DFT results

crystal; case; theory; remark; log10 of the rate constant in cm³ molecule⁻¹ s⁻¹ (100 °C, high-pressure limit); log10 of the rate constant in cm³ molecule⁻¹ s⁻¹ (200 °C, high-pressure limit); log10 of the rate constant in cm³ molecule⁻¹ s⁻¹ (300 °C, high-pressure limit); log10 of the rate constant in cm³ molecule⁻¹ s⁻¹ (400 °C, high-pressure limit)
gas-phase formation of MoH2(O)2 and SiH3F from MoH(O)2F and SiH4 via ligand exchange; -; transition-state theory with Eckart tunneling on PBE0-D3(BJ)//ωB97X-D3(BJ); not checked against measurements; -21.9; -20.1; -18.9; -18.0
gas-phase reaction Ir(acac)(cod) + SiH2Cl2 → Ir(SiH2Cl)(acac)(cod)Cl; acac: acetylacetonate, cod: 1,5-cyclooctadiene; transition-state theory with Eckart tunneling on ωB97M-V//ωB97X-D3(BJ); "this method missed its lab check on rates; may be far slower at low pressure"; -21.6; -20.4; -19.6; -19.0
vapor-phase oxidative addition (OA) step Ni(PF3)3 + CH3CH2I → Ni(C2H5)I(PF3)3; -; transition-state theory with Eckart tunneling on PW6B95-D3(BJ)//ωB97X-D3(BJ); "the same calculation in ωB97M-V missed its lab check on rates; may be far slower at low pressure; backside and radical paths weren't searched"; -23.2; -21.6; -20.6; -19.8
protonolysis reaction Ta(CH3)(OH)2Cl2(g) + H2O(g) → Ta(OH)3Cl2(g) + CH4(g); -; transition-state theory with Eckart tunneling on ωB97M-V//ωB97X-D3(BJ); this method missed its lab check on rates; -16.2; -15.7; -15.4; -15.1
protonolysis reaction SiBr4(g) + CH3CH2OH(g) → SiBr3OCH2CH3(g) + HBr(g); -; transition-state theory with Eckart tunneling on ωB97M-V//ωB97X-D3(BJ); "this method missed its lab check on rates; part of the path wasn't followed, so the barrier may be higher"; -22.2; -20.7; -19.6; -18.9